According to r²SCAN, SrAu2S2 (space group I41/amd) has a heat of formation of -1.05 eV atom⁻¹.
At the r²SCAN level, Zn3Ti3N (space group Fd-3m, cubic) shows a heat of formation of -0.81 eV atom⁻¹.
According to r²SCAN, NbMg15Si16O48 (space group Cm, monoclinic) has a heat of formation of -2.76 eV atom⁻¹.
According to r²SCAN, GaPt2Ca2 (space group C2/c, monoclinic) has a heat of formation of -1.05 eV atom⁻¹.